With LDA, we obtain for Ge2H8N2 [#14] (at 2 gigapascals) an electron effective mass of 0.58 mₑ.
With HSE06, we obtain for Sr2C3 [Pnnm] a computed lowest direct bandgap of 2.358 eV and a harmonic mean of the directional hole effective masses of 1.388 mₑ.
With PBEsol, we obtain for TaMoSi2C4 [#156] (remark: without LO-TO splitting) a highest phonon wavenumber at q = 0 (without LO–TO splitting) of 760 1/cm.
Calculations on C8H7SbTe2 [P21] (-0.5% biaxial strain in the (001) plane) with rVV10 (remark: doubtful: the cell isn't fully relaxed) yield a volume of 14 Å³ per atom.
Calculations on ordered Hf0.25Zr0.5Ti0.25O2 [#139] with r2SCAN yield a unit-cell edge length a of 5.010 angstrom, a cell length c of 10.03 angstrom, a crystal density of 7.084 g/cm³ and an average nearest-neighbor distance of 2.144 angstrom.
Calculations on C2H6IN [#61] with DD-PBE0+SOC yield a computed VBM–CBM gap of 4.9 eV.
Calculations on delafossite CuInO2 with PBEsol yield an electron effective mass of 0.50 mₑ.
Calculations on NaSc2SbO6 [#146] (same cell size and shape as NaSc2BiO6) with r2SCAN yield an electron effective mass of 0.66 mₑ.
Calculations on C6H4F8N2O6 [#2] (at 2 gigapascals) with HISS yield a computed lowest direct bandgap of 7.279 eV.
Calculations on Mg2Hg4Se4TeS [#8] with M06-SX yield a computed lowest direct bandgap of 1.076 eV and a harmonic mean of the directional hole effective masses of 0.244 mₑ.
Calculations on RuGe [P63/mmc] (started as NiAs type) with PBEsol yield a volume of 15 Å³ per atom.
With r2SCAN, we obtain for Ag3SH2 [#71] a computed VBM–CBM gap of 0.0 eV.